First-principles data

## Pb₂FeTaO₆ (No. 25)
DFT (r2SCAN) results
remark: not the ground state
lattice constant a: 3.961 Å
lattice constant b: 8.041 Å
lattice constant c: 4.134 Å
density: 9.425 g/cm³
mean distance to the nearest neighbour: 2.022 Å

## LaBiS (No. 129), under biaxial strain of -1.6% in the (001) plane
DFT (r2SCAN) results
lattice constant a: 4.229 Å
lattice constant c: 9.204 Å
density: 7.667 g/cm³
mean distance to the nearest neighbour: 2.927 Å
shortest distance from Bi to its first shell of neighbours: 2.990 Å
longest distance from Bi to its first shell of neighbours: 2.990 Å

## Au5Pt (P-62m)
DFT (r2SCAN) results
bulk modulus: 168 GPa

## CrCo₄Ga₃ (No. 123), at p = 8 GPa
HISS results
density of states within about 0.2 eV of the Fermi level: 0.349 states/eV per atom
spin polarisation near the Fermi level: -32.00 %
largest spin moment on one atom: 2.276 μB

## SrTaH7 (P21/m), at 3 GPa
DFT-PBEsol results
volume: 8.9 Å³/atom

## Hf₃NbCN₂ (No. 44), uniaxially strained by +1% along [001], zero transverse strain
DFT (r2SCAN) results
mean distance to the nearest neighbour: 2.208 Å
shortest distance from C to its first shell of neighbours: 2.223 Å
longest distance from C to its first shell of neighbours: 2.310 Å

## MgIn₂SiN₄ (No. 121)
DFT (LDA) results
calculated band gap: 1.46 eV

## PbSi4O9 (C2)
r²SCAN+rVV10 results
formation energy: -2.78 eV/atom

## monoclinic benzene (C₆H₆), under biaxial strain of +1.5% in the (001) plane
optB88-vdW results
remark: doubtful
hole mass (harmonic mean over directions): 2.818 m_e

## ordered Sn₀.₁Ge₀.₃Si₀.₆ (No. 160)
MACE-MPA-0 (machine-learned potential) results
formation energy: 0.06 eV/atom

## Co₆NiGe₄ (No. 156)
SevenNet-0 (machine-learned potential) results
formation energy: -0.16 eV/atom

## K₂TaNbO₆ (No. 8)
optB88-vdW results
calculated smallest direct gap: 2.410 eV

## HfTa₂S₂Se₄ (No. 156), under biaxial strain of +3% in the (0001) plane
rev-vdW-DF2 results
volume: 23.8 Å³/atom

## Ti₄CuAl (No. 123)
DFT-PBEsol results
formation energy: -0.19 eV/atom

## La₂InO₂ (No. 139)
DFT-PBEsol results
remark: doubtful: the average over energy may be far from the value at the Fermi level itself, and can even change the other way
density of states within about 0.2 eV of the Fermi level: 0.977 states/eV per atom

## ordered CdS₀.₅Se₀.₅ (No. 70)
DFT (LDA) results
calculated band gap: 0.00 eV

## BiGa₂FeO₆ (No. 146)
DFT (r2SCAN) results
remark: not the ground state
elastic constant C33: 248.1 GPa
elastic constant C44: 62.24 GPa
largest spin moment on one atom: 4.047 μB
Poisson's ratio (Hill average): 0.320
longitudinal speed of sound in a polycrystal: 5.954 km/s
transverse speed of sound in a polycrystal: 3.061 km/s

## MoGa₂ (No. 180), under biaxial strain of -1.5% in the (0001) plane
DFT (r2SCAN) results
calculated band gap: 0.00 eV

## Ba₆ZnAu (No. 139)
hybrid DFT (HSE06) results
density of states within about 0.2 eV of the Fermi level: 1.062 states/eV per atom

## Hg3Zn3Se4Te2 (Cm), -1.6% biaxial strain in the (100) plane
hybrid DFT (HSE06) results
longest distance from Te to its first shell of neighbours: 2.775 Å
strain normal to the (100) plane: 1.620 %

## ordered InAs₀.₅Sb₀.₅ (No. 46)
DFT-PBEsol results
volume: 31.4 Å³/atom

## CsRbOsO₄ (No. 5)
TM results
volume: 25.8 Å³/atom

## CsCl-type TiRu, shear strain of +6.75% between the [110] and [001] directions
DFT (LDA) results
density of states within about 0.2 eV of the Fermi level: 0.265 states/eV per atom
mean Fermi velocity: 7.051 10⁵ m/s

## Mg₂PbCl₆ (No. 162)
TM results
volume: 24.7 Å³/atom